Computed values

Q: What does ωB97M-V//ωB97X-D3(BJ) give for gaseous AlMeBr2 (name: dibromo(methyl)aluminium)?
A: The proportion of Al 3p character in the extra electron's orbital in the optimised anion structure is 36 %, the proportion of Al 3s character in the extra electron's orbital in the optimised anion structure is 29 %, the proportion of Br 4p character in the extra electron's orbital in the optimised anion structure is 16 %, the proportion of C 2p character in the extra electron's orbital in the optimised anion structure is 5 %, the proportion of the added electron's orbital lying outside the occupied shells of the free atoms at the optimized anion geometry is 10 % and the RMS orbital radius of the additional electron in the relaxed negative ion is 2.2 angstrom.

Q: What does HSE06 on r2SCAN+rVV10 geometries give for Si-substituted Pca2₁ ZrO2, 6.25% of cation sites ((111) film, ε_xx = ε_yy = -1%, single SQS cell (Zr30Si2O64), lowest unconstrained switching pathway found, 32 f.u. switched) (remark: not checked against measurements; the path passes a structure below both polar states)?
A: The transition-state energy for polarization switching, relative to the initial polar state is 2.8 meV per formula unit.